Al2SeS (R3m); GGA-PBEsol; density 3.571 g cm⁻³; ⟨dNN⟩ 2.537 angstrom; cell parameter a 3.530 angstrom; lattice parameter c 21.32 angstrom; average nearest-neighbor distance at the 6-coordinate Al site 2.722 angstrom
Zn2CuBS4 (I-4); HSE; density 4.085 g cm⁻³; ⟨dNN⟩ 2.090 angstrom; cell parameter a 5.151 angstrom; lattice parameter c 10.21 angstrom; average bond length from Zn to its 4 closest atoms 2.352 angstrom
MgHg2CdSSe3 (Pm); r²SCAN; density 6.071 g cm⁻³; ⟨dNN⟩ 2.576 angstrom; cell parameter a 6.989 angstrom; lattice parameter b 4.276 angstrom; lattice parameter c 7.386 angstrom; interaxial angle β in the conventional cell 90.21 deg
Zn2Ti3ZrN2 (Pm); r²SCAN; density 5.968 g cm⁻³; ⟨dNN⟩ 2.249 angstrom; cell parameter a 5.309 angstrom; lattice parameter b 3.085 angstrom; lattice parameter c 6.937 angstrom; interaxial angle β in the conventional cell 105.4 deg
PtPd5V2 (I4/mmm); r²SCAN (remark: not the ground state); density 11.78 g cm⁻³; ⟨dNN⟩ 2.736 angstrom; cell parameter a 5.471 angstrom; lattice parameter c 7.805 angstrom; average nearest-neighbor distance at the 12-coordinate Pt site 2.744 angstrom
MoNiAl2 (Fm-3m), +1% biaxial strain in the (001) plane; GGA-PBEsol; density 6.445 g cm⁻³; ⟨dNN⟩ 2.594 angstrom; shortest Mo–X distance (X in the first shell) 2.594 angstrom; longest Mo–X distance (X = first-shell neighbor) 2.594 angstrom; lattice strain perpendicular to the (001) planes -1.150 %
RhNbGe (F-43m); r²SCAN; density 8.504 g cm⁻³; ⟨dNN⟩ 2.572 angstrom; cell parameter a 5.941 angstrom; average nearest-neighbor distance at the 4-coordinate Ge site 2.572 angstrom
ScCsSTe (R3m); r²SCAN; density 4.567 g cm⁻³; ⟨dNN⟩ 2.945 angstrom; cell parameter a 4.093 angstrom; lattice parameter c 25.37 angstrom; average nearest-neighbor distance at the 6-coordinate Sc site 2.805 angstrom
AlGaAs2 (Pmm2); r²SCAN; density 4.485 g cm⁻³; ⟨dNN⟩ 2.454 angstrom; cell parameter a 4.013 angstrom; lattice parameter b 12.04 angstrom; lattice parameter c 5.667 angstrom; average nearest-neighbor distance at the 4-coordinate As site 2.456 angstrom
SnCdMgSe2S (Cm); HSE; density 5.422 g cm⁻³; ⟨dNN⟩ 2.771 angstrom; cell parameter a 20.93 angstrom; lattice parameter b 3.992 angstrom; lattice parameter c 6.917 angstrom; interaxial angle β in the conventional cell 109.2 deg
InNi4Nd (F-43m); GGA-PBEsol; density 9.595 g cm⁻³; ⟨dNN⟩ 2.599 angstrom; cell parameter a 6.992 angstrom; average nearest-neighbor distance at the 16-coordinate In site 2.929 angstrom; vs lab value: a = 7.118 Å (MgCu4Sn type)
Zr4PdAu (P4/mmm); r²SCAN; density 8.987 g cm⁻³; ⟨dNN⟩ 2.941 angstrom; cell parameter a 3.317 angstrom; lattice parameter c 11.22 angstrom; average nearest-neighbor distance at the 8-coordinate Au site 2.984 angstrom
antiperovskite AlTi3C, +1.2% (001) biaxial strain; r²SCAN; density 4.113 g cm⁻³; ⟨dNN⟩ 2.264 angstrom; shortest C–X distance (X in the first shell) 2.073 angstrom; longest C–X distance (X = first-shell neighbor) 2.109 angstrom; lattice strain perpendicular to the (001) planes -0.513 %
Al2CTe (P-4m2); r²SCAN; density 4.283 g cm⁻³; ⟨dNN⟩ 2.186 angstrom; cell parameter a 3.639 angstrom; lattice parameter c 5.669 angstrom; average nearest-neighbor distance at the 4-coordinate Te site 2.654 angstrom
AlGaInP2As (Cm); r²SCAN; density 4.215 g cm⁻³; ⟨dNN⟩ 2.413 angstrom; cell parameter a 20.81 angstrom; lattice parameter b 4.017 angstrom; lattice parameter c 6.956 angstrom; interaxial angle β in the conventional cell 109.2 deg
FeAu2Cu (P4/mmm); r²SCAN; density 14.37 g cm⁻³; ⟨dNN⟩ 2.711 angstrom; cell parameter a 2.841 angstrom; lattice parameter c 7.346 angstrom; average nearest-neighbor distance at the 12-coordinate Au site 2.762 angstrom
Ge4Sn3C (Pm); r²SCAN; density 5.726 g cm⁻³; ⟨dNN⟩ 2.315 angstrom; cell parameter a 7.065 angstrom; lattice parameter b 4.047 angstrom; lattice parameter c 7.108 angstrom; interaxial angle β in the conventional cell 110.0 deg
ZnAuY2Si2 (P-6m2); GGA-PBEsol; density 6.972 g cm⁻³; ⟨dNN⟩ 2.633 angstrom; cell parameter a 4.156 angstrom; lattice parameter c 7.902 angstrom; average nearest-neighbor distance at the 12-coordinate Y site 3.108 angstrom
AgAu2O2 (C2/m); r²SCAN; density 10.65 g cm⁻³; ⟨dNN⟩ 2.022 angstrom; average bond length from Au to its 2 closest atoms 2.002 angstrom; average bond length from Ag to its 2 closest atoms 2.104 angstrom
NiAgAl (Cmcm); GGA-PBEsol; density 7.777 g cm⁻³; ⟨dNN⟩ 2.509 angstrom; cell parameter a 2.826 angstrom; lattice parameter b 14.15 angstrom; lattice parameter c 4.133 angstrom; average nearest-neighbor distance at the 14-coordinate Ag site 2.960 angstrom
CrLiBr4 (I-4); GGA-PBEsol; density 3.623 g cm⁻³; ⟨dNN⟩ 2.383 angstrom; cell parameter a 6.406 angstrom; lattice parameter c 8.455 angstrom; average nearest-neighbor distance at the 4-coordinate Cr site 2.350 angstrom
Cd5Pt (P-62m); r²SCAN; density 10.87 g cm⁻³; ⟨dNN⟩ 2.951 angstrom; cell parameter a 5.281 angstrom; lattice parameter c 4.788 angstrom; average nearest-neighbor distance at the 12-coordinate Cd site 3.015 angstrom
LiAgZnSiSe3Te (P1); HSE; density 4.782 g cm⁻³; ⟨dNN⟩ 2.417 angstrom; cell parameter a 5.670 angstrom; lattice parameter b 5.679 angstrom; lattice parameter c 7.309 angstrom; average nearest-neighbor distance at the 4-coordinate Zn site 2.556 angstrom
B2Ga4As3Sb3 (P3m1); r²SCAN; density 5.432 g cm⁻³; ⟨dNN⟩ 2.388 angstrom; cell parameter a 3.995 angstrom; lattice parameter c 19.69 angstrom; average nearest-neighbor distance at the 4-coordinate B site 2.357 angstrom
BaMg3Te4 (P4/mmm); r²SCAN; density 4.707 g cm⁻³; ⟨dNN⟩ 2.937 angstrom; cell parameter a 4.556 angstrom; lattice parameter c 12.25 angstrom; average nearest-neighbor distance at the 6-coordinate Mg site 3.139 angstrom
Hf3Ni2Ga (P4/mmm); r²SCAN; density 12.08 g cm⁻³; ⟨dNN⟩ 2.750 angstrom; cell parameter a 3.073 angstrom; lattice parameter c 10.52 angstrom; first-shell ⟨d⟩ at the Hf site 2.929 angstrom
Ni4CdSc (F-43m), +1% uniaxial deformation along [001]; r²SCAN; density 8.211 g cm⁻³; ⟨dNN⟩ 2.534 angstrom; shortest Ni–X distance (X in the first shell) 2.391 angstrom; longest Ni–X distance (X = first-shell neighbor) 2.426 angstrom; average strain perpendicular to the loading direction -0.318 %
RuLu2Ca (P4/mmm); r²SCAN; density 7.698 g cm⁻³; ⟨dNN⟩ 2.993 angstrom; cell parameter a 3.379 angstrom; lattice parameter c 9.280 angstrom; average nearest-neighbor distance at the 9-coordinate Lu site 3.126 angstrom
Al4AgNi2Rh (P4/mmm); r²SCAN; density 6.845 g cm⁻³; ⟨dNN⟩ 2.560 angstrom; cell parameter a 4.179 angstrom; lattice parameter c 6.057 angstrom; average nearest-neighbor distance at the 8-coordinate Rh site 2.539 angstrom
AgCl (P63/mmc); r²SCAN; density 5.635 g cm⁻³; ⟨dNN⟩ 2.781 angstrom; cell parameter a 3.705 angstrom; lattice parameter c 7.106 angstrom; average nearest-neighbor distance at the 6-coordinate Cl site 2.781 angstrom; vs lab value: AgCl (chlorargyrite, rock salt, Fm-3m): density = 5.571 g/cm³ (299 K, X-ray diffraction)
Sn2PbSe3 (C2/m); r²SCAN; density 6.751 g cm⁻³; ⟨dNN⟩ 3.007 angstrom; average bond length from Se to its 6 closest atoms 3.035 angstrom
InAlBi2 (P-4m2); r²SCAN; density 6.577 g cm⁻³; ⟨dNN⟩ 2.825 angstrom; cell parameter a 4.642 angstrom; lattice parameter c 13.12 angstrom; average nearest-neighbor distance at the 4-coordinate Bi site 2.843 angstrom